Computed values

* ZrHfS₆, atomically thin sheet: r2SCAN+rVV10 VBM depth below vacuum 6.22 eV
* Sc₂Y₂Si₃ (112̄0) [P6̄m2, #187], 4.7 Å film: DFT-r2SCAN VBM depth below vacuum 3.53 eV
* SnPbS₂ [P2₁/m, #11], atomically thin sheet, 2 layers: rev-vdW-DF2 VBM depth below vacuum 4.05 eV
* GaS [R3m], sheet, 2 layers: DFT (LDA) VBM depth below vacuum 6.11 eV; vs lab value: GaS (P63/mmc): ionisation energy 6.5 eV
* InGaAl2S6 [Cm], (010) surface, 5.5 Å film: DFT-PBE VBM depth below vacuum 5.84 eV
* rutile germanium oxide (100), 8.9 Å film: PBE0@PBE VBM depth below vacuum 10.19 eV
* TiSSe [P6₃mc, #186], atomically thin sheet, 1 layer: DFT (LDA) VBM depth below vacuum 6.39 eV
* hexagonal cadmium(II) telluride (101̄0), 4.0 Å film: DFT-PBEsol VBM depth below vacuum 5.34 eV; vs lab value: CdTe (F-43m): ionisation energy 5.9 eV (sum of gap and electron affinity)